HfVC (Pmn2<sub>1</sub>)
functional: PBEsol
room-temperature resistivity: 48 μΩ-cm